Formula  System  Functional  Remark  Reactant-complex free energy at 25 °C, referenced to the free reactants [kJ mol⁻¹]
the aqueous cleavage of the Al-O bond of Al(OH)2(H2O)-OSi(OH)3 (a cluster model of a silicate of Al) by HF2⁻  3 further explicit waters, etchant at 1 mol/L, a path on which the metal first binds the new group  r2SCAN-D4/SMD//B3LYP-D4  this method missed its lab check; includes the metal's uptake of water; the metal may hold too few waters; forms with a further bridge, which can be much lower, were left out  -39.0